First-principles data

tetragonal Co₄RuZr₅ (P4/mmm) was studied in MACE-MPA-0 (machine-learned potential), where its shear modulus (Hill average) equals 40.16 GPa, its Young's modulus (Hill average) equals 109.7 GPa, its elastic constant C11 equals 216.9 GPa, its elastic constant C12 equals 102.9 GPa, its elastic constant C13 equals 98.50 GPa and its elastic constant C33 equals 192.8 GPa.
Within r²SCAN, monoclinic In₂BaP₂ (C2/m) is found to have a shear modulus (Hill average) of 34.30 GPa, a Young's modulus (Hill average) of 84.68 GPa, a Poisson's ratio (Hill average) of 0.234, a longitudinal speed of sound in a polycrystal of 4.418 km/s, a transverse speed of sound in a polycrystal of 2.602 km/s and an elastic Debye temperature of 282.3 K.
Within PET-MAD-S 1.6 (machine-learned potential), VZnCd2Ga3 (C2/m) is found to have a shear modulus (Hill average) of 41.34 GPa, a Young's modulus (Hill average) of 106.5 GPa, a highest zone-centre vibration of the computed cell of 248.7 cm⁻¹, a Poisson's ratio (Hill average) of 0.288, a longitudinal speed of sound in a polycrystal of 4.352 km/s and a transverse speed of sound in a polycrystal of 2.374 km/s.
Within PET-OMat-S (machine-learned potential), orthorhombic Pt₂CoFe (Pmmm) is found to have a shear modulus (Hill average) of 130.9 GPa, a Young's modulus (Hill average) of 239.8 GPa, a Poisson's ratio (Hill average) of -0.084, a longitudinal speed of sound in a polycrystal of 3.897 km/s, a transverse speed of sound in a polycrystal of 2.860 km/s and an elastic Debye temperature of 389.3 K.
Within MEAM (force field), tetragonal Co₅V₄ (I4/mmm) is found to have a shear modulus (Hill average) of 56.67 GPa, a Young's modulus (Hill average) of 153.4 GPa, an elastic constant C11 of 234.8 GPa, an elastic constant C12 of 133.9 GPa, an elastic constant C13 of 147.1 GPa and an elastic constant C33 of 249.1 GPa.
HfPd2Si2 (I4/mmm) was studied in PET-MAD-S 1.6 (machine-learned potential) (remark: doubtful: the cell is unstable against strain in DFT), where its shear modulus (Hill average) equals 43.89 GPa, its Young's modulus (Hill average) equals 121.6 GPa, its elastic constant C11 equals 199.6 GPa, its elastic constant C12 equals 162.6 GPa, its elastic constant C13 equals 148.9 GPa and its elastic constant C33 equals 279.3 GPa.
trigonal Ti₆NO (P3̄1c) was studied in SevenNet-l3i5 (machine-learned potential), where its shear modulus (Hill average) equals 65.28 GPa, its Young's modulus (Hill average) equals 170.5 GPa, its elastic constant C11 equals 231.2 GPa, its elastic constant C12 equals 99.01 GPa, its elastic constant C13 equals 102.2 GPa and its elastic constant C33 equals 249.8 GPa.
LaYSn2 (Pm) was studied in MACE-MPA-0 (machine-learned potential), where its shear modulus (Hill average) equals 28.32 GPa, its Young's modulus (Hill average) equals 72.52 GPa, its energy of mixing from LaSn and YSn in the Cmcm structure equals 21.30 meV/atom, its Poisson's ratio (Hill average) equals 0.280, its longitudinal speed of sound in a polycrystal equals 3.802 km/s and its transverse speed of sound in a polycrystal equals 2.100 km/s.
tetragonal GaAg₂SrSi (I4mm) was studied in PET-OMat-S (machine-learned potential), where its shear modulus (Hill average) equals 26.93 GPa, its Young's modulus (Hill average) equals 70.07 GPa, its elastic constant C11 equals 105.0 GPa, its elastic constant C12 equals 18.87 GPa, its elastic constant C13 equals 48.17 GPa and its elastic constant C33 equals 89.31 GPa.
tetragonal NiPt₂Mg (I4/mmm) was studied in SevenNet-l3i5 (machine-learned potential), where its shear modulus (Hill average) equals 57.10 GPa, its Young's modulus (Hill average) equals 154.3 GPa, its elastic constant C11 equals 226.8 GPa, its elastic constant C12 equals 132.0 GPa, its elastic constant C13 equals 157.5 GPa and its elastic constant C33 equals 211.6 GPa.
Within PBEsol, monoclinic Na₂CN₂ (C2/m) is found to have a shear modulus (Hill average) of 21.43 GPa, a Young's modulus (Hill average) of 55.27 GPa, a Poisson's ratio (Hill average) of 0.290, a longitudinal speed of sound in a polycrystal of 5.707 km/s, a transverse speed of sound in a polycrystal of 3.105 km/s and an elastic Debye temperature of 440.2 K.
Within PET-OMat-S (machine-learned potential), monoclinic Pt₂CoNi₃ (Pm) is found to have a shear modulus (Hill average) of 87.76 GPa, a Young's modulus (Hill average) of 229.6 GPa, a highest zone-centre vibration of the computed cell of 258.8 cm⁻¹, an energy of mixing from NiPt and NiCo in the P2/m structure of -7.782 meV/atom, a Poisson's ratio (Hill average) of 0.308 and a longitudinal speed of sound in a polycrystal of 4.799 km/s.
Within MACE-MPA-0 (machine-learned potential), rhombohedral V₃Zr₄N₇ (R3m) is found to have a shear modulus (Hill average) of 107.0 GPa, a Young's modulus (Hill average) of 278.6 GPa, an elastic constant C11 of 370.7 GPa, an elastic constant C12 of 162.2 GPa, an elastic constant C13 of 171.0 GPa and an elastic constant C33 of 357.4 GPa.
Within SevenNet-l3i5 (machine-learned potential), TiNi4 (I4/m) is found to have a shear modulus (Hill average) of 62.90 GPa, a Young's modulus (Hill average) of 170.7 GPa, an elastic constant C11 of 261.9 GPa, an elastic constant C12 of 156.3 GPa, an elastic constant C13 of 176.0 GPa and an elastic constant C33 of 251.6 GPa.
Ag12AlSn3 (P4/mmm) was studied in PET-OMAD-S (machine-learned potential), where its shear modulus (Hill average) equals 23.27 GPa, its Young's modulus (Hill average) equals 64.98 GPa, its elastic constant C11 equals 127.2 GPa, its elastic constant C12 equals 93.10 GPa, its elastic constant C13 equals 94.94 GPa and its elastic constant C33 equals 121.1 GPa.
Within PET-MAD-S 1.6 (machine-learned potential), monoclinic Y₂SrF₈ (C2/m) is found to have a shear modulus (Hill average) of 32.66 GPa, a Young's modulus (Hill average) of 87.39 GPa, a Poisson's ratio (Hill average) of 0.338, a longitudinal speed of sound in a polycrystal of 5.290 km/s, a transverse speed of sound in a polycrystal of 2.617 km/s and an elastic Debye temperature of 369.9 K.
monoclinic Ta₃Si₅Ge (C2) was studied in PET-OMat-S (machine-learned potential), where its shear modulus (Hill average) equals 123.8 GPa, its Young's modulus (Hill average) equals 300.5 GPa, its highest zone-centre vibration of the computed cell equals 394.5 cm⁻¹, its energy of mixing from TaSi2 and TaGe2 in the P6422 structure equals 12.26 meV/atom, its Poisson's ratio (Hill average) equals 0.214 and its longitudinal speed of sound in a polycrystal equals 6.046 km/s.
Within PBEsol, trigonal Mg₆Se₂STe₃ (P31m) is found to have a shear modulus (Hill average) of 13.04 GPa, a Young's modulus (Hill average) of 35.43 GPa, a highest zone-centre vibration of the computed cell of 329.9 cm⁻¹, an energy of mixing from Mg2SeTe and Mg2STe in the P3m1 structure of -1.264 meV/atom, a Poisson's ratio (Hill average) of 0.359 and a longitudinal speed of sound in a polycrystal of 4.146 km/s.
Within PBEsol, Mg4SiGe (P4/mmm) is found to have a shear modulus (Hill average) of 43.64 GPa, a Young's modulus (Hill average) of 103.6 GPa, an energy of mixing from Mg2Ge and Mg2Si in the Fm-3m structure of -0.055 meV/atom, a Poisson's ratio (Hill average) of 0.186, a longitudinal speed of sound in a polycrystal of 6.626 km/s and a transverse speed of sound in a polycrystal of 4.114 km/s.
Within EAM (force field), tetragonal Pd₂Ta₃ (I4/mmm) is found to have a shear modulus (Hill average) of 50.52 GPa, a Young's modulus (Hill average) of 138.0 GPa, an elastic constant C11 of 206.7 GPa, an elastic constant C12 of 156.0 GPa, an elastic constant C13 of 155.5 GPa and an elastic constant C33 of 196.6 GPa.
Ga2S2Te (I41md) was studied in r²SCAN, where its shear modulus (Hill average) equals 22.69 GPa, its Young's modulus (Hill average) equals 54.48 GPa, its elastic constant C11 equals 67.07 GPa, its elastic constant C12 equals 13.11 GPa, its elastic constant C13 equals 14.39 GPa and its elastic constant C33 equals 55.62 GPa.
Within PET-MAD-S 1.6 (machine-learned potential), orthorhombic Pd₂Sr₃As₃ (Cmcm) is found to have a shear modulus (Hill average) of 31.29 GPa, a Young's modulus (Hill average) of 78.29 GPa, a Poisson's ratio (Hill average) of 0.251, a longitudinal speed of sound in a polycrystal of 3.991 km/s, a transverse speed of sound in a polycrystal of 2.301 km/s and an elastic Debye temperature of 261.6 K.
monoclinic Nb₂Sr₂O₇ (C2/m) was studied in PBEsol, where its shear modulus (Hill average) equals 23.43 GPa, its Young's modulus (Hill average) equals 64.27 GPa, its Poisson's ratio (Hill average) equals 0.371, its longitudinal speed of sound in a polycrystal equals 5.308 km/s and its transverse speed of sound in a polycrystal equals 2.400 km/s.
tetragonal TlLa₅S₄ (I4/m) was studied in PET-MAD-S 1.6 (machine-learned potential), where its shear modulus (Hill average) equals 34.53 GPa, its Young's modulus (Hill average) equals 89.59 GPa, its elastic constant C11 equals 142.5 GPa, its elastic constant C12 equals 45.78 GPa, its elastic constant C13 equals 31.44 GPa and its elastic constant C33 equals 160.8 GPa.
Within SevenNet-0 (machine-learned potential), monoclinic NbMg₂N₃ (C2/c) is found to have a shear modulus (Hill average) of 59.95 GPa, a Young's modulus (Hill average) of 156.8 GPa, a Poisson's ratio (Hill average) of 0.308, a longitudinal speed of sound in a polycrystal of 7.327 km/s, a transverse speed of sound in a polycrystal of 3.859 km/s and an elastic Debye temperature of 551.8 K.
Within SevenNet-l3i5 (machine-learned potential), monoclinic ordered Zn₀.₂₅Cd₀.₇₅S₀.₂₅Se₀.₂₅Te₀.₅ (Pm) is found to have a shear modulus (Hill average) of 14.64 GPa, a Young's modulus (Hill average) of 39.43 GPa, a highest zone-centre vibration of the computed cell of 238.4 cm⁻¹, an energy of mixing from Cd4SSeTe2 and Zn4SSeTe2 in the Amm2 structure of 9.877 meV/atom, a Poisson's ratio (Hill average) of 0.346 and a longitudinal speed of sound in a polycrystal of 3.436 km/s.
tetragonal Ga₂Sc₄O (I4/mmm) was studied in SevenNet-l3i5 (machine-learned potential), where its shear modulus (Hill average) equals 25.97 GPa, its Young's modulus (Hill average) equals 70.87 GPa, its elastic constant C11 equals 167.1 GPa, its elastic constant C12 equals 77.04 GPa, its elastic constant C13 equals 59.38 GPa and its elastic constant C33 equals 97.04 GPa.
tetragonal Ag₄CoSc₅ (P4/mmm) was studied in MACE-MPA-0 (machine-learned potential), where its shear modulus (Hill average) equals 33.69 GPa, its Young's modulus (Hill average) equals 87.94 GPa, its elastic constant C11 equals 105.7 GPa, its elastic constant C12 equals 48.80 GPa, its elastic constant C13 equals 64.04 GPa and its elastic constant C33 equals 116.7 GPa.
Within PET-OMat-S (machine-learned potential), Ti4CdCu (Pmmn) is found to have a shear modulus (Hill average) of 45.54 GPa, a Young's modulus (Hill average) of 119.7 GPa, a highest zone-centre vibration of the computed cell of 306.2 cm⁻¹, a Poisson's ratio (Hill average) of 0.314, a longitudinal speed of sound in a polycrystal of 5.294 km/s and a transverse speed of sound in a polycrystal of 2.758 km/s.
Within MACE-MPA-0 (machine-learned potential), tetragonal Cu₄PdPt₅ (P4/mmm) is found to have a shear modulus (Hill average) of 64.13 GPa, a Young's modulus (Hill average) of 171.8 GPa, an elastic constant C11 of 300.6 GPa, an elastic constant C12 of 87.35 GPa, an elastic constant C13 of 155.1 GPa and an elastic constant C33 of 208.3 GPa.
monoclinic Sn₂PbCs₂Te₄ (C2/m) was studied in PET-MAD-S 1.6 (machine-learned potential), where its shear modulus (Hill average) equals 9.62 GPa, its Young's modulus (Hill average) equals 24.41 GPa, its Poisson's ratio (Hill average) equals 0.268, its longitudinal speed of sound in a polycrystal equals 2.340 km/s, its transverse speed of sound in a polycrystal equals 1.317 km/s and its elastic Debye temperature equals 126.9 K.
orthorhombic Li₂FrAs (Pmmn) was studied in PET-MAD-S 1.6 (machine-learned potential), where its shear modulus (Hill average) equals 9.57 GPa, its Young's modulus (Hill average) equals 24.65 GPa, its Poisson's ratio (Hill average) equals 0.287, its longitudinal speed of sound in a polycrystal equals 2.612 km/s, its transverse speed of sound in a polycrystal equals 1.428 km/s and its elastic Debye temperature equals 156.9 K.